DFT results

- alpha-cristobalite SiO2 (101) surface, single silanol coverage 4.9 /nm², reaction O-HfBr3* + H2O + H2O → O-HfBr2(OH)* + HBr + H2O (co-reactant's ligand exchange; following O-H* + HfBr4 → O-HfBr3* + HBr; the grafted Hf is bonded to one O and one OH of the surface), 1.63 nm² surface cell: r2SCAN+rVV10 (remark: this method missed its lab check on barriers; a lower path may exist; the products lie above the transition state; the saddle covers only part of the step) activation barrier (from the adsorbed state) 1.23 eV, transition-state energy (relative to the separated reactants) -0.66 eV, overall barrier (largest rise from any state to a later one, desorption included) 2.10 eV